{"formula": "AlTi₂BaO₆", "sg": "#8", "case": "+2% uniaxial strain along [001]", "xc": "TM", "net moment [μB/atom]": 0.10}
{"formula": "PuOs2", "sg": "P63/mmc", "case": "+1.5% shear strain between [1-100] and [11-20]", "xc": "r2SCAN", "net moment [μB/atom]": 1.36}
{"formula": "Ni₅Co₆Ir", "sg": "#65", "case": "+4.5% uniaxial strain along [001]", "xc": "HISS", "remark": "doubtful: the run may have ended in a false, metastable or unconverged electronic or spin state", "net moment [μB/atom]": 1.38}
{"formula": "CrAgBaTe₃", "sg": "#11", "case": "spins ferromagnetic", "xc": "PBEsol", "net moment [μB/atom]": 0.50}
{"formula": "TiVSn2S8", "sg": "P-3m1", "case": "-3.6% biaxial strain in the (0001) plane", "xc": "HLE17", "net moment [μB/atom]": 0.08}
{"formula": "PtU", "sg": "#63", "case": "+1.2% biaxial strain in the (001) plane", "lab value": "unstrained PtU (CrB type, Cmcm): saturation moment per atom = 0.113 μB", "xc": "LDA", "remark": "doubtful: a label or description may not fit the structure that was computed", "net moment [μB/atom]": 0.27}
{"formula": "NiFe₂Cs₃F₉", "sg": "#5", "xc": "PBE+U", "net moment [μB/atom]": 0.13}
{"formula": "VTiO₄", "sg": "#109", "case": "-1% uniaxial strain along [100]", "xc": "r2SCAN", "net moment [μB/atom]": 0.17}
{"formula": "Ir₈Fe₃", "sg": "#12", "case": "+3.38% shear strain between [001] and [010]", "xc": "r2SCAN", "net moment [μB/atom]": 0.89}
{"formula": "GaCrB₂O₆", "sg": "#148", "case": "+0.75% uniaxial strain along [0001]", "xc": "AK13", "net moment [μB/atom]": 0.30}
{"formula": "rhombohedral TbOF", "xc": "HSE06", "net moment [μB/atom]": 2.00}
{"formula": "Co2Pd3Ni3", "sg": "Pmmm", "xc": "vdW-DF-cx", "net moment [μB/atom]": 0.85}
{"formula": "Ni₈CoFe₃", "sg": "#65", "xc": "r²SCAN+rVV10", "net moment [μB/atom]": 1.38}
{"formula": "MnPt3Ni4", "sg": "P4/mmm", "xc": "PBEsol", "remark": "not the ground state", "net moment [μB/atom]": 0.82}
{"formula": "V₂Co₂Hf₃Si₅", "sg": "#25", "xc": "PBEsol", "net moment [μB/atom]": 0.03}
{"formula": "stannite InMn₂CuSe₄", "case": "+1% uniaxial strain along [110]", "xc": "vdW-DF-C09", "net moment [μB/atom]": 0.00}
{"formula": "Li₃Ru₂Y", "sg": "#191", "xc": "WC", "net moment [μB/atom]": 0.00}
{"formula": "BaLaCoRuO6", "sg": "I-4", "xc": "HSE06", "net moment [μB/atom]": 0.60}
{"formula": "AgCo₇", "sg": "#42", "case": "+3% biaxial strain in the (001) plane", "xc": "PBEsol", "net moment [μB/atom]": 1.43}
{"formula": "SnMnTl₂Te₄", "sg": "#121", "xc": "LDA", "net moment [μB/atom]": 0.00}
{"formula": "VTaSSe₃", "sg": "#156", "case": "on the lattice of TaSnSSe3", "xc": "r²SCAN+rVV10", "net moment [μB/atom]": 0.19}
{"formula": "AuFeY₂", "sg": "#123", "case": "+1.5% biaxial strain in the (001) plane, other dimensions held", "xc": "PBEsol", "remark": "doubtful", "net moment [μB/atom]": 0.32}
{"formula": "RhKF₆", "sg": "#148", "xc": "LDA", "net moment [μB/atom]": 0.25}
{"formula": "MnVCl4I2", "sg": "C2/m", "xc": "HSE06", "net moment [μB/atom]": 0.75}